DFT results

| crystal | space group | method | energy position of the first unoccupied 4f state from r²SCAN+U [eV] | position of the highest occupied 4f level (r2SCAN+U) [eV] |
|---|---|---|---|---|
| Eu2H3S3Cl | Pm, monoclinic | r2SCAN+U, with Eu²⁺ and U = 5 eV | 11.2 | 1.0 |
| SrEuSe2 | R-3m, rhombohedral | r2SCAN+U, with Eu²⁺ and U = 5 eV | 10.7 | 0.4 |
| EuSi(PO4)2 | P-3, trigonal | r2SCAN+U, with Eu²⁺ and U = 5 eV | 13.1 | 2.2 |
| EuHf(BO3)2 | R-3, rhombohedral | r2SCAN+U, with Eu²⁺ and U = 5 eV | 13.1 | 2.3 |
| Eu2TeI2 | P-3m1, trigonal | r2SCAN+U, with Eu²⁺ and U = 5 eV | 9.6 | -0.6 |
| EuB2O3F2 | Pnc2, orthorhombic | r2SCAN+U, with Eu²⁺ and U = 5 eV | 13.5 | 2.7 |
| EuCO3 | R3m, rhombohedral | r2SCAN+U, with Eu²⁺ and U = 5 eV | 12.8 | 2.0 |
| NaEuBO3 | P63/m, hexagonal | r2SCAN+U, with Eu²⁺ and U = 5 eV | 11.9 | 1.4 |
| LiEuAlF6 | P21/c, monoclinic | r2SCAN+U, with Eu²⁺ and U = 5 eV | 15.0 | 4.2 |
| EuGa2H8 | C2/m | r2SCAN+U, with Eu²⁺ and U = 5 eV | 11.4 | 1.0 |
| LiEuF3 | P63/m, hexagonal | r2SCAN+U, with Eu²⁺ and U = 5 eV | 15.0 | 4.0 |
| EuPdIn2 | Cmcm, orthorhombic | r2SCAN+U, with Eu²⁺ and U = 5 eV | 8.7 | -1.7 |